Calculated properties

Within HSE06 on r²SCAN geometries, a Zn atom (bonded to 5 O; 3.43 Å from the defect) at interstitial H (charge -1; as a hydroxyl; nearest metals Ga at 2.2 Å, Ga at 2.4 Å, Zn at 2.4 Å, Zn at 2.6 Å and Zn at 2.7 Å) in amorphous gallium-zinc oxide (1:1 Ga:Zn) (remark: such values missed their lab check; a learned potential made the glass; metals trap two of the electrons, and in HSE06 such forms are almost never as stable as charge +1; includes a lasting rearrangement of the glass) is found to have a C_Q (e²qQ/h) of ⁶⁷Zn of 12.0 MHz.
a Si vacancy near the interface of SiO2 on Si0.75Ge0.25(001) strained to Si (2.0 Å into the Si0.75Ge0.25 from interface 2, at a site bonded to 4 Si) was studied in HISS (remark: one site in one model; shallow levels aren't counted; the defect moves or rebonds away from this site; includes a wider rearrangement of the stack), where its charge state stable throughout the band gap of Si0.75Ge0.25 equals 0.00 e.
Within r²SCAN-D4//ωB97X-D3(BJ), the ligand-exchange pathway from TiI4 + TiCl4 to TiClI3 + TiCl3I in the gas phase (remark: not checked against measurements) is found to have a ΔHTS (298 K, singlet, step 2 of 2, vs. separated reactants) of 22.9 kJ mol⁻¹.
CH3C(C)CH2 adsorbed on an aluminum-terminated γ-TiAl(110) slab was studied in RPBE//rev-vdW-DF2 (remark: the same calculation in rev-vdW-DF2 missed its lab check), where its ΔE_form (ref. CH4(g) and H2(g)) equals 4.76 eV.
I⁺ fragment ion production via e⁻ + CH2FI → CH2F + I⁺ + 2e⁻ in the gas phase was studied in r²SCAN-D4//ωB97X-D3(BJ), where its thermochemical threshold Eth(0 K) equals 12.54 eV.
Within HSE06 on r²SCAN+rVV10 geometries, Ca-doped, O-deficient tetragonal HfO2 (P42/nmc) with Ca on 6.25% of cation sites and compensating vacancies on 3.12% of O sites (clamped to the polar phase's (001) plane at +2% biaxial strain, in its own lowest orientation, one quasi-random Hf30Ca2O62 cell) (remark: not checked against measurements; the tetragonal cell is distorted, and is tetragonal only on average) is found to have a computed bandgap (counting any defect levels) of 5.92 eV.
Within r²SCAN+rVV10, gallium-doped wurtzite AlN (83.3% of cation sites) (stress-free, one quasi-random Ga40Al8N48 cell) is found to have an average effective coordination number of Ga of 4.0, an average bond length lav of Ga of 1.943 Å, an average effective coordination number of Al of 4.0, an average bond length lav of Al of 1.894 Å, an average effective coordination number of N of 4.0 and an average bond length lav of N of 1.934 Å.
Within RPBE//r²SCAN+rVV10, the reaction CH2CH(CH3)2* → H* + CH2C(CH3)2(g) (β-hydride elimination; the group's β H atom goes to the Si atom that bore the alkyl) at the two atoms of one dimer (Si-CH2CH(CH3)2 and Si-H) on otherwise hydrogen-terminated Si(001)-2×1 surface (2.36 nm² cell) (remark: not checked against measurements) is found to have an energy of reaction including desorption of the gaseous product of 0.58 eV, a reaction energy (to the adsorbed products, before desorption) of 0.66 eV and a gaseous product desorption energy of -0.08 eV.